DFT results

MgSn2ZnO4 (space group P4/mmm)
functional: DFT (PBE)
remark: doubtful: it includes the strain energy of another functional's geometry
energy of mixing from Mg3ZnO4 and Sn3ZnO4 in the Pm-3m structure: 155.9 meV/atom